dissociation of adsorbed AlI3 into adsorbed AlI2 and I on Al/Ni-terminated NiAl(110) at a preadsorbed Ni coverage of 22.4 nm⁻², supercell area of 0.94 nm² by r2SCAN+rVV10//rev-vdW-DF2 (remark: the same calculation in rev-vdW-DF2 missed its lab check on clean surfaces' barriers; may include the slab's own magnetism; no saddle was found on the path; a reactant or product has no intact minimum) => energy of the proposed path's top relative to the gas-phase reactant -3.94 eV
gold segregated at the Mo(110)∥TiN(001) coincidence interface, one impurity atom per 0.84 nm², near-coincidence match of 12:10 surface cells, in-plane rotation 26.2°, misfit accommodated by straining TiN -1.9% and -4.1% by DFT-r2SCAN (remark: not checked against measurements; an idealized interface, with no sites tried inside the TiN) => segregation energy from a substitutional site in bulk Mo (negative if bound) (most stable site) -1.13 eV
lone S adatom on the bare (001) facet of tetragonal W2N (isotypic with β-Mo2N) by transition-state theory on RPBE with rev-vdW-DF2's prefactor (remark: the same calculation in r2SCAN+rVV10 missed its lab check on barriers; the surface is metastable, as it has a lower form) => rate per path of hopping in the second easiest direction (25 °C) 1.4e-12 s⁻¹, rate per path of hopping in the second easiest direction (100 °C) 1.1e-07 s⁻¹, rate per path of hopping in the second easiest direction (250 °C) 0.041 s⁻¹, rate per path of hopping in the second easiest direction (400 °C) 51 s⁻¹
clean (10-10) face of GaN in which one magnesium atom occupies the nearest like surface site sharing no bond with the reaction site, reaction NH3(g) → NH2* + H* (dissociative adsorption; NH2 goes to the Ga atom and H to the N atom) at two bonded surface atoms (bare Ga and bare N), 1.32 nm² supercell by HSE06-D3(BJ)//r2SCAN+rVV10 (remark: r2SCAN+rVV10 missed its lab check on barriers) => transition-state energy (relative to the separated reactants) -0.67 eV, reverse barrier 1.68 eV
SiH2(NHtBu)2 adsorbed on α-cristobalite SiO2(101) with 4.9 F per nm², coverage 0.61 per nm², intact by ωB97M-V//r2SCAN+rVV10 (remark: not checked against measurements) => adsorption energy (negative if bound) -0.66 eV
amorphous 1:3:2 indium-gallium-zinc oxide, O atom (bonded to 2 In, 1 Ga and 1 Zn; 2.91 Å from the defect) at interstitial H (charge -1; as a hydroxyl; nearest metals Zn at 2.3 Å, Zn at 2.4 Å, Ga at 2.6 Å, In at 2.6 Å and In at 3.0 Å) by DFT-r2SCAN (remark: such values missed their lab check; a learned potential made the glass; metals trap two of the electrons, and in HSE06 such forms are almost never as stable as charge +1) => quadrupole coupling C_Q of ¹⁷O 2.54 MHz, field-gradient asymmetry η 0.68
4H-SiC, defect pair of Si-site As and C-site N, energetically preferred configuration in each charge state by DD-r2SCAN (remark: not checked against measurements) => lowest principal value of the elastic dipole (positive if it expands the crystal) (charge +1, Fermi level at the valence band top) -3.1 eV, middle principal value of the elastic dipole (positive if it expands the crystal) (charge +1, Fermi level at the valence band top) 1.8 eV, highest principal value of the elastic dipole (positive if it expands the crystal) (charge +1, Fermi level at the valence band top) 14.6 eV
atomic Si adsorbed on Si-terminated Mo3Si(110) precovered with 14.8 Si per nm², 1.35 nm² cell by r2SCAN+rVV10//rev-vdW-DF2 (remark: the same calculation in rev-vdW-DF2 missed its lab check on clean surfaces; the layer has a lower arrangement that the search missed) => formation energy (against SiH4(g) and H2(g)) 0.26 eV, change in adsorption energy from the clean surface (positive if weaker) 0.77 eV
amorphous In-Ga-O with In:Ga = 2:1, O atom (bonded to 4 In; 3.46 Å from the defect) at interstitial H (charge -1; as a hydroxyl; nearest metals In at 2.4 Å, Ga at 2.4 Å, In at 2.6 Å, In at 2.6 Å and In at 3.1 Å) by DFT-r2SCAN (remark: such values missed their lab check; a learned potential made the glass; metals trap two of the electrons, and in HSE06 such forms are almost never as stable as charge +1; includes a lasting rearrangement of the glass) => quadrupole coupling C_Q of ¹⁷O 3.11 MHz, field-gradient asymmetry η 0.46
clean NiSi(010) (Pnma setting, b the shortest axis), surface Ni atom (bonded to 4 Si, and to 2 C of the adsorbate; 0.2 Å above the adsorbate-free surface's top heavy atom) beside intact adsorbed CoCp(CO)2, surface concentration Γ = 0.89 nm⁻² by RPBE ΔSCF on r2SCAN+rVV10 geometries (remark: its lab check passed, but had no case like this; the thin slab distorts; the surface is metastable, as it has a lower form; partly dissociated, with a bond stretched by over 18%) => core-level Ni 2p3/2 binding-energy shift (relative to the substrate's own line) -0.55 eV
F-43m ZnTe with [Li_Zn] = 1.1×10²¹ cm⁻³ (6.25% of Zn sites), periodic dopant array, charge state q = 0, cell fixed to the undoped r2SCAN+rVV10 lattice, no SOC by HSE06 on r2SCAN geometries (remark: not checked against measurements) => number of free holes per dopant 1, calculated band gap of the undoped host 2.283 eV
hexagonal Ru in #194, Ni randomly substituted for Ru, 3.1 defects per 100 lattice sites by r2SCAN on PBEsol geometries => density of states at the Fermi level 0.85 states/(eV atom)
unsupported 8-cation-layer (011) slab cleaved from ferroelectric o-ZrO2 (Pca21), polar c axis, 1×2 supercell, 3 OH⁻ adsorbed on the positive surface and as many H⁺ on the negative surface per 76 Å² cell by r2SCAN+rVV10 (remark: not checked against measurements; the bare film is only metastable; it may have no barrier to the lower form; sensitive to the arrangement of H; only metastable) => change in ionisation energy from the bare film (from the bulk band edge, mean of both faces) 0.42 eV
diffusion of the pair of substitutional C and a vacancy on Si sites in bulk C54 TiSi2 by DFT-PBEsol (remark: the same calculation in r2SCAN missed its lab check) => migration barrier 1.22 eV
cubic Ir-Al compound IrAl in #221, Al-site Rh by DFT-r2SCAN (remark: not checked against measurements; the ideal crystal is unstable in this method; may not be converged with the cell's size) => solution energy (against bulk Rh and bulk Al) 2.91 eV
amorphous 3:2:1 indium-gallium-zinc oxide, In atom (neighbours O at 2.07, 2.12, 2.23, 2.39 and 2.39 Å; H at 1.77 Å; nearest metal In at 3.12 Å; 1.77 Å from the defect) at an O vacancy holding two H (charge 0; as two H on metals; the missing O was bonded to 3 In and 1 Ga; nearest metals In at 2.1 Å, Ga at 2.2 Å, In at 2.4 Å, In at 2.4 Å and Ga at 3.7 Å) by DFT-r2SCAN (remark: such values missed their lab check, which had only other elements; a learned potential made the glass) => quadrupole coupling C_Q of ¹¹⁵In 405 MHz, field-gradient asymmetry η 0.81
reaction Mo((CH3)3CN)2Cl2* → Mo((CH3)3CN)Cl2* + (CH3)3CN* on Mo(110) precovered with 3.4 C2H5 per nm², supercell area of 1.75 nm² by rev-vdW-DF2 (remark: this method missed its lab check on clean surfaces' barriers) => energy of the transition state relative to the gas-phase reactant -3.27 eV, energy of the transition state less that on the clean surface, both relative to the gas 1.83 eV
zincblende GaAs, defect pair of a Ga vacancy and H at an interstitial site, overall spin moment 1 μB when the defect charge is -1, 0 μB when it is -2 by DFT-HSE06 (remark: such values missed their lab check) => relaxation energy (charge -1, from the geometry of charge -2) 0.12 eV, Huang Rhys factor (charge -1, from the geometry of charge -2) 8.5, effective phonon energy (charge -1, along the -1/-2 configuration coordinate) 12 meV, relaxation energy (charge -2, from the geometry of charge -1) 0.15 eV, Huang Rhys factor (charge -2, from the geometry of charge -1) 10, effective phonon energy (charge -2, along the -1/-2 configuration coordinate) 13 meV
polar orthorhombic (Pca21) Hf0.5Zr0.5O2 with Mg on 3.12% of the cation sites and W on 3.12% of the cation sites, stress-free, single Hf15Zr15MgWO64 special quasirandom structure, collective polarization reversal through the nonpolar tetragonal intermediate by HSE06 on r2SCAN+rVV10 geometries (remark: the tetragonal structure is no minimum here, so the path may pass by others) => calculated band gap (at the transition state) 4.20 eV
amorphous Ga-Zn oxide (Ga:Zn = 5:1), H atom (neighbours Ga at 1.65 Å (which has 4 O), Ga at 1.95 Å (3 O); nearest O at 2.55 and 2.58 Å) at an O vacancy holding one H (charge 0; as H on metal; the missing O was bonded to 3 Ga; nearest metals Ga at 1.8 Å, Ga at 1.9 Å, Ga at 2.5 Å, Ga at 3.0 Å and Zn at 3.0 Å) by DFT-r2SCAN (remark: a learned potential made the glass; this form is never the stable one in HSE06) => net s spin on the atom (in its PAW sphere) 0.017 electrons
clean (111) surface of aluminum, band of the skeletal bend at C bonded to Mo and O (mixed with the skeletal bend at Mo bonded to three Al and five C; the 2nd highest in wavenumber of 4 such; 4 modes per cell) at the reacting site after the step Mo(CO)6 → Mo(CO)5* + CO*, 1.1 nm² surface cell by r2SCAN+rVV10 (remark: such values missed their lab check in r2SCAN+rVV10; the product may have lower forms) => harmonic wavenumber (intensity-weighted mean) 492 cm-1
lone Co adatom on the Ru-alloyed Cu(100) surface, with Ru in 25% of top-layer sites by DFT-PBEsol (remark: the added element's arrangement is assumed) => distance to the nearest Cu atom (at the easiest hop's saddle) 2.19 Å, height above the clean surface's outermost atom (at the easiest hop's saddle) 1.54 Å, Bader charge (at the easiest hop's saddle) 0.17 e, magnitude of its Hirshfeld spin moment (at the easiest hop's saddle) 2.08 μB
Ti in P63/mmc, free-standing 1.16 nm diameter [2-1-10] nanowire, 18 atoms per repeat, 300 K, current along the wire by RPBE on rescaled r2SCAN geometries (remark: not checked against measurements; partly reconstructed from the ideal cut; a lower magnetic state may have been missed) => ballistic conductance (Fermi level shifted by -0.2 eV) 8.49 G₀, ballistic conductance (Fermi level shifted by -0.1 eV) 8.81 G₀, ballistic conductance (Fermi level shifted by +0.1 eV) 9.17 G₀, ballistic conductance (Fermi level shifted by +0.2 eV) 8.83 G₀
Co_i in amorphous La2Hf2O7, net charge 0, mean of per-cell minimum-energy sites by r2SCAN+rVV10 on r2SCAN geometries (remark: not checked against measurements; a learned potential made the glass; the glass settled further in some cells) => solution energy (against bulk Co) 2.16 eV, solution energy (against a free Co atom) -2.73 eV